| compound | system | functional | remark | adsorption energy before reaction (negative if bound) [eV] | reaction energy (from the separated reactants to the separated products) [eV] | reaction energy (from the separated reactants to the separated products, at the best site found) [eV] | reaction energy (from the separated reactants to the adsorbed products, before desorption) [eV] | desorption energy of the gaseous product [eV] |
|---|---|---|---|---|---|---|---|---|
| α-cristobalite SiO$_2$(101) with single silanols (one OH per surface Si) at 4.9 per nm² | reaction O-H* + Fe(iPr-amd)2 → O-Fe(iPr-amd)* + HiPr-amd (first ligand exchange; iPr-amd = N,N'-diisopropylacetamidinato), 1.63 nm² supercell | ωB97M-V//r2SCAN+rVV10 | not checked against measurements | -1.40 | -0.66 | -0.84 | -2.19 | 1.53 |